## Hf1 Zn3 Zr2(1 1 0) slab in P4/mmm, No. 123, 4.6 Å thin film
AM05 results
remark: doubtful: the cell's symmetry or starting geometry may have kept it from a lower structure
work function: 3.5 eV

## Al4 Ge2 La2 Ni1(1 0 0) slab in I4/mmm, No. 139, 6.3 Å thin film
PET-OMat-S (machine-learned potential) results
surface energy: 1.0 J/m2

## Ge3 Si5 Sn2 in Imm2, No. 44, neutral tin-site vacancy (V(Sn)) (next to 2 Ge and 2 Si), relative to the pure elements, supercell of 30 atoms
LDA results
remark: doubtful: it includes the strain energy of another functional's geometry
defect formation energy: 2.7 eV

## Nb2MoSe6 in C2/m, sheet, 2 layers
LDA results
work function: 5.5 eV

## Al1 Cu4 Zn1(0 1 0) slab in C2/m, No. 12, 3.5 Å thin film
GGA-PBEsol results
work function: 4.5 eV

## Ga1 Li1 O8 Rh4 in F-43m, No. 216, neutral rhodium antisite on the gallium site (Rh(Ga)), relative to the pure elements, supercell of 56 atoms
r²SCAN results
defect formation energy: 4.2 eV

## Al2 Ga1 Pt3 Zr3 in Amm2, No. 38
PET-OMAD-S (machine-learned potential) results
volume: 17 Å³/atom

## In3 La2 Rh2 in C2/m, No. 12, substitutional gallium impurity at the indium site (Ga(In)) (next to 2 In, 6 La and 4 Rh), x_Ga = 8.33%
HSE results
density of states within about 0.4 eV of the Fermi level: 0.511 states/eV per atom

## Ag1 Au1 Hf1(1 0 0) slab in P4/nmm, No. 129, 5.1 Å thin film
r²SCAN results
surface energy: 1.7 J/m2

## Al4 Ni3 Pt1 in I4/mmm, No. 139, neutral aluminum antisite on the platinum site (Al(Pt)), calculated in a cell of 32 atoms
SG4 results
density of states within about 0.4 eV of the Fermi level: 0.372 states/eV per atom

## Ir1 La1 O1 Sb1 in P4/nmm, No. 129
GGA-PBEsol results
density of states within about 0.2 eV of the Fermi level: 0.335 states/eV per atom

## C5 Ta2 Ti3 in R-3m, No. 166, substitutional nitrogen impurity at the carbon site (N(C)) (next to 6 Ti), site fraction 1/20
MACE-MPA-0 (machine-learned potential) results
substitution energy: -1.8 eV

## LiGaMn2O6 in R3, neutral O vacancy (site 1 of 2), 40-atom cell
r²SCAN results
calculated widest gap near the Fermi level: 0.546 eV
calculated gap between filled and empty levels: 0.000 eV

## Ga1 In3 N4 in R-3m, No. 166, neutral gallium antisite on the indium site (Ga(In)) (site 2 of 2), relative to the pure elements, supercell of 32 atoms
TPSS results
remark: doubtful: it includes the strain energy of another functional's geometry
defect formation energy: -0.4 eV

## Ga3 Pd2 Y2 in C2/m, No. 12, neutral gallium-site vacancy (V(Ga)) (6-fold site), relative to the pure elements, supercell of 28 atoms
MS-B86bl results
remark: doubtful: it includes the strain energy of another functional's geometry
defect formation energy: 2.0 eV

## La2 Ni2 O5 in C2/c, No. 15
HISS results
calculated widest gap near the Fermi level: 3.335 eV
calculated gap between filled and empty levels: 3.335 eV
largest spin moment on one atom: 1.733 μB

## Ca2 Ga2 O5 in Ima2, No. 46
HSE results
calculated widest gap near the Fermi level: 4.022 eV
calculated gap between filled and empty levels: 4.022 eV

## barium titanate in C222_1, No. 20, substitutional ruthenium impurity at the titanium site (Ru(Ti)) (site 1 of 2), site fraction 1/6
MVS results
net spin moment of the cell: 2.001 μB
largest spin moment on one atom: 1.466 μB

## HfOsP in P31m, neutral Os vacancy, 27-atom cell
MS2 results
density of states within about 0.4 eV of the Fermi level: 0.411 states/eV per atom

## In4P2AsSb in I-4, Se substituting for P (site 1 of 2), 1 in 10
HSE results
remark: doubtful: it includes the strain energy of another functional's geometry
substitution energy: -0.1 eV

## Ba3 N2 O1 Zn1 in P4/mmm, No. 123, substitutional arsenic impurity at the nitrogen site (As(N)), site fraction 1/8
evGW0@r²SCAN results
calculated widest gap near the Fermi level: 1.154 eV
calculated gap between filled and empty levels: 1.154 eV

## Ru4 Sc3 V1(1 1 0) slab in P4/mmm, No. 123, 6.6 Å thin film
r²SCAN+SOC results
remark: doubtful: it includes the strain energy of another functional's geometry
surface energy: 2.2 J/m2

## Ba5 P3 in P6_3/mcm, No. 193
PET-MAD-S 1.6 (machine-learned potential) results
volume: 35 Å³/atom

## A15 V3Sn, substitutional scandium impurity at the tin site (Sc(Sn)), site fraction 1/8
r²SCAN results
density of states within about 0.4 eV of the Fermi level: 1.223 states/eV per atom